Simulation summary

- monoclinic Cu₂Fe₃F₁₀ [C2/m, no. 12]: r2SCAN+U net magnetic moment 0.00 μB/atom
- CdSO4 [Cmcm]: r2SCANh net magnetic moment 0.00 μB/atom
- monoclinic NaCaScO₃ [C2/m, no. 12]: r2SCAN meta-GGA density 3.51 g/cm³, cohesive energy 5.75 eV/atom
- Na2LiSb [P63/mmc]: r2SCAN meta-GGA volume 25.7 Å³/atom
- tetragonal Mn₂O(SO₄) [I4₁/amd, no. 141]: r2SCAN+U formation energy -1.84 eV/atom
- rhombohedral RbBiS₂ [R-3m, no. 166]: r2SCAN meta-GGA volume 28.9 Å³/atom
- rhombohedral VPSe₃ [R-3, no. 148]: r2SCAN+rVV10 volume 22.3 Å³/atom
- cubic ordered Mg₀.₅Cd₀.₅S [P2₁3, no. 198]: r2SCAN meta-GGA volume 22.0 Å³/atom
- rhombohedral ordered KBr₀.₅Cl₀.₅ [R3m, no. 160]: HSEsol computed least direct gap 5.47 eV, density 2.45 g/cm³, energy above competing phases 19 meV/atom
- tetragonal Na₂Ac₂V₃O₁₀ [I4mm, no. 107]: r2SCAN+U density 6.48 g/cm³, energy above competing phases 67 meV/atom, states at Fermi level 0.13 per eV per atom
- rhombohedral BiScS₃ [R3c, no. 161]: HSE06 hybrid DFT computed band gap 2.43 eV
- monoclinic TlCrCl₃ [Cc, no. 9]: r2SCAN+U net magnetic moment 0.00 μB/atom
- trigonal BeCO₃ [P3₁21, no. 152]: r2SCAN+rVV10 formation energy -2.07 eV/atom; vs experimental value: BeCO3 (phase not stated): formation enthalpy -1024 kJ/mol
- trigonal Gd₂HgO₄ [P-3m1, no. 164]: r2SCAN meta-GGA computed least direct gap 3.00 eV
- monoclinic Bi₂₅O₂₄Cl₂₇ [Cm, no. 8]: r2SCAN+rVV10 shear modulus 15 GPa, Young's modulus 37 GPa
- hexagonal LaPd₂Al₃ [P6/mmm, no. 191]: r2SCAN meta-GGA net magnetic moment 0.00 μB/atom
- Rb2NiPdF6 [P4/mmm]: r2SCAN+U density 5.08 g/cm³, energy above competing phases 7 meV/atom
- orthorhombic NaLi₂AgSe₂ [Ibam, no. 72]: HSE06 hybrid DFT computed least direct gap 3.46 eV
- trigonal SrZn₂Ge₂ [P-3m1, no. 164]: r2SCAN meta-GGA bulk modulus 53 GPa
- tetragonal LiCeBi₂ [P4/nmm, no. 129]: r2SCAN meta-GGA formation energy -0.82 eV/atom
- Cu2MgAl2Te5 [Cm]: r2SCAN meta-GGA volume 28.6 Å³/atom
- hexagonal TlTaSe₃ [P6₃mc, no. 186]: HSEsol formation energy -0.68 eV/atom
- rhombohedral La₄Ni₃O₁₂ [R-3, no. 148]: r2SCAN+U (remark: the magnetic order is undecided) net magnetic moment 0.00 μB/atom
- cubic Tl₃NbTe₄ [I-43m, no. 217]: HSE06 hybrid DFT computed band gap 1.82 eV
- tetragonal OsO₂ [I4/m, no. 87]: r2SCAN meta-GGA computed least direct gap 0.73 eV
- tetragonal Na₂Y₂Sb₂O [I4/mmm, no. 139]: r2SCAN+rVV10 net magnetic moment 0.00 μB/atom
- HgAuF4 [P-1]: HSE06 hybrid DFT computed least direct gap 2.97 eV
- tetragonal ordered CsI₀.₇₅Cl₀.₂₅ [P4/mmm, no. 123]: r2SCAN+rVV10 formation energy -1.92 eV/atom
- orthorhombic NaFeF₃ [Cmcm, no. 63]: r2SCAN+U largest altermagnetic splitting 0.00 eV, mean altermagnetic splitting 0.000 eV, lead of the best altermagnetic order over the best other 0.0 meV per magnetic atom
- cubic MnIr₂Zn [Fm-3m, no. 225]: r2SCAN meta-GGA volume 13.6 Å³/atom
- monoclinic FeMoO₄(OH) [C2/c, no. 15]: r2SCAN+U formation energy -1.69 eV/atom
- monoclinic KMnO₂ [C2/m, no. 12]: DFT (PBEsol) net magnetic moment 0.00 μB/atom